{"formula": "reaction Ir(acac)(CO)2(g) + 4 Al(CH3)3(g) → IrAl3(s) + AlH2(acac)(g) + 4 C2H2(g) + 2 CO(g) + 5 H2(g) + 4 CH4(g)", "case": "acac: acetylacetonate", "xc": "rev-vdW-DF2", "remark": "this method missed its lab check, putting depositions too far uphill", "ΔE_elec of reaction [eV]": 7.38, "ΔG at 200 °C with each gas at 1 bar [eV]": 0.28, "ΔG at 300 °C with each gas at 1 bar [eV]": -0.92, "ΔG at 400 °C with each gas at 1 bar [eV]": -2.13}
{"formula": "the reaction Ni(iPr-dad)2(g) + Al(C2H5)3(g) → NiAl(s) + 4 CH3CCH(g) + 3 C2H4(g) + 4 HCN(g) + 15/2 H2(g)", "case": "iPr-dad: 1,4-diisopropyl-1,4-diazabutadiene", "xc": "rev-vdW-DF2", "remark": "this method missed its lab check, putting depositions too far uphill", "ΔE_elec of reaction [eV]": 17.77, "ΔG at 200 °C with each gas at 1 bar [eV]": 3.57, "ΔG at 300 °C with each gas at 1 bar [eV]": 1.12, "ΔG at 400 °C with each gas at 1 bar [eV]": -1.34}
{"formula": "reaction Ti(CH3CH(CH3)O)4(g) + 3/2 [AlH(CH3)2]2(g) → Al3Ti(s) + 4 CH3C(CH3)O(g) + 3/4 C2H4(g) + 2 H2(g) + 9/2 CH4(g)", "xc": "optB88-vdW//rev-vdW-DF2", "remark": "this method missed its lab check, putting depositions too far uphill", "ΔE_elec of reaction [eV]": 5.09, "ΔG at 200 °C with each gas at 1 bar [eV]": -0.96, "ΔG at 300 °C with each gas at 1 bar [eV]": -2.10, "ΔG at 400 °C with each gas at 1 bar [eV]": -3.23}
{"formula": "reaction Ta(N(CH3)2)5(g) + 2 SiH3N(CH3)2(g) → TaSi2(s) + 2 CH3NCH2(g) + 5 HCN(g) + 13/2 H2(g) + 5 CH4(g)", "xc": "r²SCAN+rVV10//rev-vdW-DF2", "remark": "this method missed its lab check, putting depositions too far uphill", "ΔE_elec of reaction [eV]": 9.75, "ΔG at 200 °C with each gas at 1 bar [eV]": -2.33, "ΔG at 300 °C with each gas at 1 bar [eV]": -4.47, "ΔG at 400 °C with each gas at 1 bar [eV]": -6.62}
{"formula": "reaction WOF4(g) + 5/2 Si2H6(g) → WSi2(s) + 2 SiF2(g) + SiO(g) + 15/2 H2(g)", "xc": "optB88-vdW//rev-vdW-DF2", "remark": "this method missed its lab check, putting depositions too far uphill", "ΔE_elec of reaction [eV]": 0.09, "ΔG at 200 °C with each gas at 1 bar [eV]": -4.18, "ΔG at 300 °C with each gas at 1 bar [eV]": -4.98, "ΔG at 400 °C with each gas at 1 bar [eV]": -5.79}
{"formula": "reaction Ru(CH2CHCHCH2)(PhEt)(g) + 12 (CH3)2NNH2(g) → Ru(s) + 12 CH3NCH2(g) + 12 HCN(g) + 20 H2(g)", "case": "PhEt: ethylbenzene", "xc": "RPBE//rev-vdW-DF2", "remark": "this method missed its lab check, putting depositions too far uphill", "ΔE_elec of reaction [eV]": 16.66, "ΔG at 200 °C with each gas at 1 bar [eV]": -10.74, "ΔG at 300 °C with each gas at 1 bar [eV]": -15.23, "ΔG at 400 °C with each gas at 1 bar [eV]": -19.79}
{"formula": "reaction Ir(acac)3(g) + 9 NH3(g) → Ir(s) + 9 HCN(g) + 6 CO(g) + 39/2 H2(g)", "case": "acac: acetylacetonate", "xc": "rev-vdW-DF2", "remark": "this method missed its lab check, putting depositions too far uphill", "ΔE_elec of reaction [eV]": 28.12, "ΔG at 200 °C with each gas at 1 bar [eV]": 7.02, "ΔG at 300 °C with each gas at 1 bar [eV]": 3.63, "ΔG at 400 °C with each gas at 1 bar [eV]": 0.21}
{"formula": "reaction Mo(acac)3(g) + 4 chd(g) → Mo(s) + 7/2 cyclo[CH2CH2CH2CH2CHCH](g) + 3 CH3CCC(CH3)O(g) + 3 CO(g)", "case": "acac: acetylacetonate, chd: 1,3-cyclohexadiene", "xc": "RPBE//rev-vdW-DF2", "remark": "this method missed its lab check, putting depositions too far uphill", "ΔE_elec of reaction [eV]": 5.53, "ΔG at 200 °C with each gas at 1 bar [eV]": 1.18, "ΔG at 300 °C with each gas at 1 bar [eV]": 0.33, "ΔG at 400 °C with each gas at 1 bar [eV]": -0.50}